Relaxed structures from a DFT study of these cases:
- a Si vacancy with added 3 H near the interface of nitrided SiO2 on 4H-SiC(11-20)
- a Si vacancy near the interface of nitrided SiO2 on 4H-SiC(11-20)

They can include metastable forms and reference structures, such as a clean host or a free molecule. Learned potentials proposed many of the starting structures, and made any amorphous part.

A periodic cell (C68H7N12O60Si106, charge -1), relaxed in HSE06:
253
Lattice="10.6618 0 0 0 10.0772 0 0.2082 1.0451 27.3764" pbc="T T T"
Si 2.634 0.167 0.619
C 2.722 2.129 0.582
Si 8.013 0.404 0.744
Si 0.949 2.881 0.659
Si 9.952 5.386 0.697
Si 6.2 7.814 0.73
C 6.302 9.688 0.718
Si 6.262 2.851 0.805
Si 4.591 5.282 0.801
Si 0.941 7.84 0.789
N 7.846 2.15 0.929
N 0.875 4.642 0.868
N 6.211 4.602 0.915
N 4.63 7.033 0.924
N 10.017 7.134 0.914
N 1.007 9.602 0.868
C 0.038 2.125 2.144
C 8.934 4.666 2.133
C 3.62 9.656 2.139
Si 0.076 0.236 2.187
Si 5.376 0.261 2.217
Si 3.58 2.742 2.219
Si 8.909 2.775 2.192
C 3.581 4.639 2.234
Si 1.818 5.27 2.219
Si 7.165 5.281 2.214
C 1.88 7.151 2.23
C 7.21 7.168 2.161
Si 3.65 7.749 2.224
Si 8.985 7.796 2.194
C 8.964 9.699 2.166
C 5.343 2.143 2.26
Si 2.719 0.216 3.723
Si 8.069 0.246 3.745
C 2.69 2.114 3.735
Si 0.916 2.749 3.735
Si 9.822 5.281 3.736
Si 6.302 7.796 3.742
C 0.939 9.684 3.748
C 6.287 9.688 3.736
C 8.062 2.149 3.759
Si 6.27 2.764 3.776
C 0.934 4.642 3.755
C 6.285 4.658 3.766
Si 4.495 5.272 3.775
C 4.521 7.172 3.774
C 9.834 7.182 3.755
Si 0.96 7.791 3.764
Si 0.06 0.237 5.293
Si 5.394 0.237 5.282
C 0.047 2.131 5.279
C 5.379 2.131 5.292
Si 3.598 2.748 5.284
Si 8.937 2.759 5.299
C 3.604 4.638 5.294
C 8.94 4.649 5.275
Si 1.828 5.271 5.293
Si 7.166 5.281 5.298
C 1.845 7.168 5.288
C 7.18 7.175 5.274
Si 3.623 7.794 5.299
Si 8.953 7.798 5.292
C 3.615 9.683 5.267
C 8.945 9.687 5.28
C 2.714 2.13 6.819
C 8.046 2.135 6.828
Si 0.939 2.754 6.823
Si 6.269 2.758 6.829
C 0.942 4.643 6.821
C 6.275 4.647 6.823
Si 4.499 5.274 6.832
Si 9.831 5.279 6.822
C 4.509 7.17 6.826
C 9.84 7.172 6.816
Si 0.954 7.794 6.825
Si 6.284 7.797 6.814
C 0.948 9.683 6.826
C 6.278 9.685 6.812
Si 2.722 10.314 6.82
Si 8.054 10.318 6.826
C 5.378 2.132 8.349
C 1.85 7.17 8.343
C 7.174 7.175 8.332
C 10.71 2.13 8.352
Si 3.604 2.756 8.367
Si 8.934 2.756 8.372
C 3.608 4.645 8.357
C 8.939 4.646 8.35
Si 1.834 5.275 8.36
Si 7.165 5.281 8.36
Si 3.622 7.795 8.367
Si 8.95 7.795 8.354
C 3.612 9.685 8.353
C 8.944 9.685 8.355
Si 5.388 10.317 8.354
Si 10.719 10.314 8.374
C 2.709 2.13 9.9
C 8.041 2.133 9.903
Si 0.932 2.751 9.899
Si 6.264 2.764 9.886
C 0.939 4.639 9.882
C 6.275 4.644 9.88
Si 4.503 5.277 9.898
Si 9.827 5.275 9.896
C 4.515 7.175 9.898
C 9.86 7.17 9.861
Si 0.962 7.791 9.88
Si 6.291 7.801 9.877
C 0.948 9.681 9.912
C 6.277 9.689 9.878
Si 2.722 10.313 9.905
Si 8.056 10.317 9.905
C 7.259 7.133 11.303
C 10.706 2.123 11.424
C 5.376 2.166 11.408
Si 3.589 2.766 11.446
C 3.608 4.647 11.415
C 8.933 4.629 11.428
Si 1.83 5.268 11.418
Si 7.162 5.27 11.426
C 1.845 7.174 11.394
Si 3.62 7.798 11.441
Si 8.995 7.794 11.408
C 3.612 9.698 11.441
C 8.94 9.691 11.436
Si 5.392 10.348 11.407
Si 8.925 2.748 11.459
Si 10.717 10.305 11.473
H 6.86 7.469 12.254
Si 9.835 5.29 12.949
C 9.888 7.172 12.929
C 2.662 2.145 13.02
C 8.03 2.155 13.03
Si 0.887 2.721 12.994
Si 6.252 2.807 12.973
C 0.925 4.626 12.951
C 6.264 4.692 12.998
Si 4.463 5.275 12.985
C 4.417 7.132 13.01
Si 0.978 7.784 12.957
C 6.286 9.873 12.957
Si 2.704 10.338 12.99
Si 8.086 10.324 13.021
H 5.465 7.391 13.1
C 0.953 9.675 13.062
H 6.261 8.809 13.18
N 1.97 7.111 14.235
N 10.581 1.998 14.299
N 5.205 2.204 14.252
N 3.466 4.623 14.294
N 9.017 9.582 14.337
Si 1.868 5.373 14.389
N 7.385 7.109 14.406
Si 8.903 7.784 14.443
Si 5.33 10.536 14.379
Si 9.01 2.787 14.522
Si 3.621 2.892 14.455
C 9.021 4.666 14.536
Si 7.26 5.451 14.468
Si 3.543 7.827 14.478
C 3.65 9.702 14.47
Si 10.59 10.325 14.547
H 3.123 10.063 15.363
O 6.312 10.187 15.601
O 0.943 5.111 15.717
O 9.804 7.141 15.703
H 8.437 2.271 15.784
O 6.459 4.835 15.766
Si 10.012 5.526 15.879
O 4.105 7.327 15.917
O 3.13 2.52 15.986
O 0.45 9.925 16.077
O 4.157 4.671 17.108
Si 5.749 5.019 17.171
Si 6.38 10.007 17.166
Si 3.332 3.321 17.393
O 9.562 5.099 17.387
Si 4.637 7.568 17.41
O 5.141 9.087 17.622
O 7.765 9.337 17.593
O 5.842 6.537 17.709
Si 0.539 9.969 17.701
O 6.399 1.376 17.84
O 0.433 1.433 18.147
O 1.91 3.584 18.087
O 6.397 3.99 18.236
O 1.946 9.39 18.261
O 4.21 2.503 18.496
O 3.458 7.312 18.492
O 10.073 9.173 18.569
Si 5.814 2.57 18.714
Si 0.949 2.675 19.009
Si 9.882 5.036 18.956
Si 8.522 9.302 19.004
O 0.45 6.033 19.328
Si 2.752 8.486 19.335
O 10.313 3.545 19.411
O 7.906 8.045 19.811
O 8.631 5.508 19.887
O 8.254 10.604 19.948
O 3.929 9.319 20.066
O 6.288 2.359 20.234
O 1.793 2.202 20.304
O 1.801 7.892 20.51
Si 0.671 6.777 20.745
Si 8.447 6.87 20.757
Si 7.192 1.228 20.952
O 9.913 7.391 21.239
Si 4.553 9.793 21.466
O 6.132 10.173 21.452
O 3.73 1.046 21.839
Si 2.345 1.851 21.758
O 1.04 5.709 21.915
O 7.478 6.625 22.022
O 8.043 1.981 22.116
O 1.175 0.991 22.49
O 4.312 8.606 22.539
O 2.665 3.169 22.65
O 9.679 4.124 22.668
Si 8.319 3.285 23.039
O 7.002 4.234 22.95
Si 0.183 5.16 23.175
Si 6.849 5.814 23.284
O 5.314 6.329 23.547
Si 4.941 7.901 23.839
O 10.191 6.37 23.995
O 6.393 8.544 24.073
Si 1.022 10.857 24.082
Si 2.321 3.397 24.21
O 1.205 4.544 24.253
O 1.899 9.599 24.541
O 10.135 10.738 24.453
O 8.568 2.786 24.567
O 7.698 6.002 24.662
O 1.651 2.067 24.833
O 7.562 10.524 25.03
O 3.599 3.753 25.114
Si 9.102 6.667 25.127
O 4 8.238 25.128
O 8.886 8.265 25.064
Si 8.888 1.342 25.203
Si 7.432 8.938 25.214
Si 2.846 9.181 25.779
Si 4.043 3.995 26.644
O 9.537 6.133 26.591
O 6.906 8.408 26.637
O 3.389 10.493 26.628
O 9.158 1.335 26.788
H 0.421 3.619 26.796
O 1.89 8.375 26.805
O 5.593 3.475 26.851
O 4.116 5.62 26.867
H 5.972 11.079 27.205
